DFT results

According to r2SCAN, the (100) facet of ScNiP [Pnma, orthorhombic] (9.4 Å film) has a near-Fermi-level density of states (DOS, window half-width ≈ 0.2 eV) of 0.539 states/eV per atom.

At the HSE06 level, the (110) facet of Pd2Au2Al [I4/mmm, tetragonal] (8.2 Å film) shows a near-Fermi-level density of states (DOS, window half-width ≈ 0.2 eV) of 0.201 states/eV per atom.

At the r2SCAN level, the (001) facet of Ni8Te [I4/mmm, tetragonal] (7.2 Å film) shows a near-Fermi-level density of states (DOS, window half-width ≈ 0.2 eV) of 1.125 states/eV per atom, a spin polarization ratio near the Fermi energy of -56.31 % and a maximum atom-resolved spin moment of 0.642 μB.

At the r2SCAN+D3(BJ)-ATM level, the (100) facet of BaGa2Ge2 [I4/mmm, tetragonal] (17.8 Å film) shows a near-Fermi-level density of states (DOS, window half-width ≈ 0.2 eV) of 0.351 states/eV per atom.